| compound | case | method | remark | oxygen-17 quadrupolar coupling C_Q [MHz] |
|---|---|---|---|---|
| amorphous InGaZnO₄ cooled from the melt at 270 K/ps | O atom (bonded to 3 In and 1 Ga; 3.85 Å from the defect) at an O vacancy holding one H (charge -1; as H on metal; the missing O was bonded to 1 In, 1 Ga and 2 Zn; nearest metals Zn at 1.8 Å, In at 2.0 Å, Ga at 2.2 Å, Zn at 2.3 Å and In at 3.4 Å) | HSE06 on r2SCAN geometries | such values missed their lab check; a learned potential made the glass; it may ionize in a larger cell; metals trap two of the electrons, and in HSE06 such forms are almost never as stable as charge +1; includes a lasting rearrangement of the glass; the sign means little, as η is near 1 | 2.87 |